{"compound": "Ba2ZrSnS6", "space_group": "Pmn21", "method": "PBEsol", "remark": "doubtful", "electron band mass [m₀]": 0.30}
{"compound": "LuInCl6", "space_group": "C2/m", "method": "r2SCAN+D3(BJ)", "electron band mass [m₀]": 0.95}
{"compound": "Sn2MgO3", "space_group": "Pmn21", "method": "LAK", "electron band mass [m₀]": 0.45}
{"compound": "CoPS", "space_group": "Pca21", "method": "LDA", "remark": "doubtful", "electron band mass [m₀]": 2.91}
{"compound": "C2H2Cl4", "space_group": "P21/c", "method": "PBEsol+D3(BJ)", "remark": "doubtful", "electron band mass [m₀]": 3.37}
{"compound": "LaTiNO2", "space_group": "I212121", "method": "r2SCAN", "electron band mass [m₀]": 1.14}
{"compound": "C6H6BIO2", "space_group": "P-1", "system": "at p = 0.5 GPa", "method": "r2SCAN+D3(BJ)", "electron band mass [m₀]": 1.74}
{"compound": "CrInO4", "space_group": "P-3m1", "system": "same cell size and shape as MoInO4", "method": "HSE06", "electron band mass [m₀]": 2.85}
{"compound": "InGaZnO4", "space_group": "R3m", "system": "(10-10)-plane biaxial strain: +1.5%", "method": "PBEsol", "electron band mass [m₀]": 0.18, "lab value": "unstrained InGaZnO4 (amorphous): electron mass = 0.34 m_e"}
{"compound": "Ga2Al2BAs5", "space_group": "P1", "system": "63% unlike-species pairs, P1 ordering", "method": "r2SCAN", "electron band mass [m₀]": 0.32}
{"compound": "Zr2Pd2InAs", "space_group": "I-42d", "method": "r2SCAN", "remark": "doubtful", "electron band mass [m₀]": 0.53}
{"compound": "In2CS", "space_group": "I-42d", "method": "GLLB-SC", "electron band mass [m₀]": 0.10}